Calculated properties

Task: estimate the r²SCAN result for the coherent twin interface on the (112) plane in niobium (Im-3m) (after in-plane rigid-body translation from the ideal structure, 3% tensile strain normal to the plane, including work against the constant stress) (remark: not checked against measurements).
Answer: fault energy per unit area 226 mJ/m²

Q: What does r²SCAN give for the intrinsic SF on (111) in a disordered face-centred cubic Ag$_{0.833}$Mg$_{0.167}$ alloy (unsegregated) (remark: this method missed its lab check)?
A: The γ$_{SF}$ is 7.5 mJ/m².

Task: estimate the PBEsol on r²SCAN geometries result for the growth-type intrinsic stacking fault (I1) on (0001) in gallium nitride (P6$_{3}$mc) (n-type, carrier concentration 2×10²⁰ cm⁻³) (remark: not checked against measurements).
Answer: fault energy per unit area 18.6 mJ/m²

Task: estimate the PBEsol on r²SCAN geometries result for the growth-type intrinsic stacking fault (I1) on (0001) in beryllium (P6$_{3}$/mmc) (remark: not checked against measurements).
Answer: fault energy per unit area 229 mJ/m²

Task: estimate the r²SCAN result for the (112) antiphase boundary in boron phosphide (F-43m) (average over two crystallographically distinct boundaries) (remark: not checked against measurements).
Answer: fault energy per unit area 1032 mJ/m²

Task: estimate the r²SCAN result for the intrinsic stacking fault on (111) in a random zinc-blende Ga0.5Al0.5P alloy (without segregation) (remark: this method missed its lab check).
Answer: γ$_{SF}$ 34.1 mJ/m²

Q: What does PBEsol on r²SCAN geometries give for the stacking fault in the (110) plane of tungsten disilicide (I4/mmm) (1/4[1-11] shift, stretched by 3% perpendicular to the fault, work against the constant load included) (remark: the same calculation in r2SCAN missed its lab check)?
A: The fault energy per unit area is 518 mJ/m².

Task: estimate the PBEsol on r²SCAN geometries result for the I2 stacking fault on (0001) in Ru (P63/mmc) (under 3% compressive strain along the plane's normal, counting the work against that constant stress) (remark: not checked against measurements).
Answer: fault energy per unit area 819 mJ/m²

Task: estimate the HSE06 on r²SCAN geometries result for the coherent twin interface on the (111) plane in silicon (Fd-3m) (ε$_{⊥}$ = −3% (tension positive), energies as enthalpies at the resulting constant normal stress) (remark: not checked against measurements).
Answer: fault energy per unit area 31.6 mJ/m²

Task: estimate the RPBE on r²SCAN geometries result for the antiphase boundary on (111) in Ir3Ta (Pm-3m) (with a shift of 1/2[1-10]) (remark: the same calculation in r2SCAN missed its lab check).
Answer: fault energy per unit area 711 mJ/m²

Q: What does r²SCAN give for the (110) antiphase boundary in gallium phosphide (F-43m) (after lateral sliding from ideal registry, at −3% strain along the plane normal, accounting for work done against the constant load) (remark: not checked against measurements)?
A: The fault energy per unit area is 590 mJ/m².

Task: estimate the PBEsol on r²SCAN geometries result for the (111) ISF in indium phosphide (F-43m) (hole concentration 2×10²⁰ cm⁻³) (remark: not checked against measurements).
Answer: fault energy per unit area 19.7 mJ/m²

Q: What does LDA on r²SCAN geometries give for the (111) ISF in gold (Fm-3m) (biaxially stretched by 2% in the plane) (remark: not checked against measurements)?
A: The fault energy per unit area is 78.3 mJ/m².

Task: estimate the PBEsol on r²SCAN geometries result for the I2 stacking fault on (0001) in BeO (P63mc) (under 3% tensile strain along the plane's normal, counting the work against that constant stress) (remark: not checked against measurements).
Answer: fault energy per unit area 58.5 mJ/m²

Q: What does r²SCAN give for the (110) antiphase boundary in silicon carbide (F-43m) (laterally shifted from the ideal geometry, under 2% biaxial tension in the fault plane) (remark: not checked against measurements)?
A: The fault energy per unit area is 2090 mJ/m².

Q: What does PBEsol on r²SCAN geometries give for the (001) antiphase boundary in trinickel silicide (Pm-3m) (R = 1/2[110]) (remark: the same calculation in r2SCAN missed its lab check)?
A: The fault energy per unit area is 627 mJ/m².

Task: estimate the LDA on r²SCAN geometries result for the coherent twin interface on the (111) plane in germanium (Fd-3m) (n-type, carrier concentration 2×10²⁰ cm⁻³) (remark: not checked against measurements).
Answer: fault energy per unit area 31.9 mJ/m²

Q: What does PBEsol on r²SCAN geometries give for the (110) antiphase boundary in IrAl (Pm-3m) (R = 1/2[1-11], after lateral translation from the ideal configuration, normal strain ε = +3%, incl. work against the constant normal stress) (remark: the same calculation in r2SCAN missed its lab check)?
A: The fault energy per unit area is 304 mJ/m².

Task: estimate the PBEsol on r²SCAN geometries result for the deformation-type intrinsic stacking fault (I2) on (0001) in zinc oxide (P6$_{3}$mc) (3% out-of-plane tensile strain, with work against the resulting constant stress counted in the energy) (remark: not checked against measurements).
Answer: fault energy per unit area 41.8 mJ/m²

Q: What does PBEsol on r²SCAN geometries give for the IDB*-type inversion domain boundary on the (11-20) plane of aluminum nitride (P6$_{3}$mc) (remark: not checked against measurements)?
A: The fault energy per unit area is 293 mJ/m².

Task: estimate the PBEsol on r²SCAN geometries result for the (111) ISF in zinc selenide (F-43m) (ε$_{⊥}$ = −3% (tension positive), energies as enthalpies at the resulting constant normal stress) (remark: not checked against measurements).
Answer: fault energy per unit area 29.2 mJ/m²

Task: estimate the PBEsol on r²SCAN geometries result for the intrinsic stacking fault on (111) in a random fcc Ag0.75Mg0.25 alloy (without segregation) (remark: the same calculation in r2SCAN missed its lab check).
Answer: γ$_{SF}$ -0.5 mJ/m²

Task: estimate the HSE06 on r²SCAN geometries result for the ISF in GaAs$_{0.25}$P$_{0.75}$ (zinc blende, random alloy, (111) fault plane) (unsegregated) (remark: the same calculation in r2SCAN missed its lab check).
Answer: γ$_{SF}$ 38.7 mJ/m²

Task: estimate the r²SCAN result for the intrinsic stacking fault on (111) in a random fcc Cu0.917Si0.083 alloy (without segregation) (remark: this method missed its lab check).
Answer: γ$_{SF}$ -10.8 mJ/m²

Q: What does RPBE on r²SCAN geometries give for the (110) antiphase boundary in nickel monoaluminide (Pm-3m) (R = 1/2[1-11], after in-plane sliding away from the ideal structure) (remark: the same calculation in r2SCAN missed its lab check)?
A: The fault energy per unit area is 449 mJ/m².

Q: What does r²SCAN give for the coherent twin boundary through the cations on (111) in PbSe (Fm-3m) (remark: not checked against measurements)?
A: The fault energy per unit area is 204 mJ/m².

Task: estimate the RPBE on r²SCAN geometries result for the inclusion of four cubically stacked layers on (0001) in Cd (P63/mmc) (both faces together) (remark: not checked against measurements).
Answer: fault energy per unit area 48.7 mJ/m²

Q: What does LDA on r²SCAN geometries give for the (111) ISF in aluminum phosphide (F-43m)?
A: The fault energy per unit area is 13.4 mJ/m².

Task: estimate the LDA on r²SCAN geometries result for the (110) antiphase boundary in gallium arsenide (F-43m) (with in-plane displacement from the ideal configuration, p-type, carrier density 2×10²⁰ cm⁻³) (remark: not checked against measurements).
Answer: fault energy per unit area 413 mJ/m²

Task: estimate the PBEsol on r²SCAN geometries result for the antiphase boundary on (110) in InAs (F-43m) (after sliding sideways from the ideal structure, under 2% compressive biaxial strain in the plane) (remark: not checked against measurements).
Answer: fault energy per unit area 388 mJ/m²

Q: What does LDA on r²SCAN geometries give for the coherent twin interface on the (111) plane in aluminum antimonide (F-43m) (rotation twin, with 2×10²⁰ mobile holes per cubic centimetre) (remark: not checked against measurements)?
A: The fault energy per unit area is 9.2 mJ/m².

Task: estimate the PBEsol on r²SCAN geometries result for the deformation-type intrinsic stacking fault (I2) on (0001) in zirconium (P6$_{3}$/mmc) (ε$_{xx}$ = ε$_{yy}$ = −2%, with x and y in the plane) (remark: not checked against measurements).
Answer: fault energy per unit area 190 mJ/m²